DFT results

At the r²SCAN ΔSCF on r²SCAN+rVV10 geometries level, a surface Zr atom (bonded to 6 O, and to Cl of the adsorbate; 1.3 Å below the adsorbate-free surface's top heavy atom; one of 4 alike) beside reacted SiMeCl3 (split into CH3Cl2Si (on O and Zr) and Cl (on Zr)) on bare, unpassivated (1̄11) surface of the monoclinic polymorph of ZrO₂ (areal coverage of 0.75 per square nanometer) (remark: its lab check passed, but had no case like this; other products may be lower; less sure for a transition metal in a compound) shows a binding energy offset of the zirconium 3d5/2 photoemission peak from the substrate's own peak of 0.08 eV, a Zr 3d5/2 XPS shift due to initial-state effects, measured from the substrate's own peak of 0.08 eV and a screening component of the substrate-referenced zirconium 3d5/2 binding-energy shift of 0.00 eV.